DFT results

Al3Hf5Zr (P63/mcm)
functional: r2SCAN
CIE 1976 lightness: 75
CIELAB red-green coordinate a*: -2
b*: -2
chroma C*: 3